Simulation summary

According to r2SCAN, hydrogen-occupied oxygen vacancy (one H) in a-In-Ga-Zn-O, metal atomic ratio In:Ga:Zn = 2:1:2 (charge -1, with H bonded to Ga at 1.68 Å, Zn at 1.88 Å, In at 2.42 Å, and 2.77 Å from the nearest O) (remark: a learned potential made the glass; this method's wavenumbers just missed their lab check) has a highest harmonic wavenumber of H of 1356 cm-1 and a Bader charge of H of -0.47 e. According to PBE0-D3(BJ)/SMD//B3LYP-D4 with 12 explicit outer waters, the reaction [MoO2(C3H2O4)(OH)(H2O)]⁻(aq) ⇌ [MoO3(C3H2O4)(H2O)]²⁻(aq) + H⁺(aq) (ligand, in any protonation state: malonate) (remark: the same calculation in ωB97M-V/SMD missed its lab check; the method's mean absolute error on like measurements is 2.2 log units) has an acidity constant pK_a at 25 °C of -0.4. At the LAK on r2SCAN geometries level, a Zn atom (bonded to 4 O; 3.60 Å from the defect) at an O vacancy holding one H (charge -1; as H on metal; the missing O was bonded to 1 In, 1 Ga and 1 Zn; nearest metals Ga at 1.8 Å, Zn at 2.1 Å, In at 2.7 Å, In at 3.0 Å and Zn at 3.0 Å) in a-InGaZnO (In:Ga:Zn = 5:1:6) (remark: such values missed their lab check; a learned potential made the glass; it may ionize in a larger cell; metals trap two of the electrons, and in HSE06 such forms are almost never as stable as charge +1; includes a lasting rearrangement of the glass) shows a ⁶⁷Zn quadrupole coupling C_Q (eQV_zz/h) of 25.8 MHz. At the harmonic transition-state theory on RPBE//rev-vdW-DF2 level, the dissociation of adsorbed SiH3SiH2SiH2 into adsorbed SiH2SiH2 and SiH3 on the Si-terminated TaSi2(10-12) surface (remark: an adsorbate has partly split) shows a common logarithm of the rate constant of the back reaction in s⁻¹ per site, at 300 °C and unit coverages of 3.8.